Calculated properties

[HSE06] monoclinic Cr2AgS4 in C2/m, no. 12: density of states N(E) averaged over approximately EF ± 0.2 eV = 0.261 states/eV per atom, spin polarization ratio near the Fermi energy = 62.53 %, max. atomic spin moment ms = 2.838 μB
[r2SCAN] monoclinic Sn5Ge4Si3 in Pm, no. 6: unit-cell edge length a = 7.377 angstrom, b lattice parameter = 4.228 angstrom, lattice parameter c = 10.37 angstrom
[PBEsol] orthorhombic Co4NiAg3 in Pmm2, no. 25, Au at the Ni position (AuNi), 1/4 substitution: density of states N(E) averaged over approximately EF ± 0.4 eV = 1.115 states/eV per atom, spin polarization ratio near the Fermi energy = -71.56 %, net magnetic moment of the simulation cell (spin only) = 29.33 μB, max. atomic spin moment ms = 1.791 μB
[HSE06] tetragonal CaRuRhC2 in I-4m2, no. 119: calculated band gap Eg = 0.0 eV
[HSE06] LaIrZn in Imma: density of states N(E) averaged over approximately EF ± 0.4 eV = 0.515 states/eV per atom
[r²SCAN+rVV10] Fe3As in P63/mmc, (0001) surface, 4.2 Å film: net magnetization = 2.2 μB per atom
[HSE06] alpha-NbPd3: density of states N(E) averaged over approximately EF ± 0.4 eV = 0.355 states/eV per atom
[r2SCAN] trigonal Mn2AlO6 in P-31m, no. 162, (10-10) facet, 4.1-Å-thick slab: mean nearest-neighbor separation = 1.786 angstrom, separation of the film's two opposite outermost atomic planes = 2.891 angstrom, minimum nearest-neighbour distance = 1.760 angstrom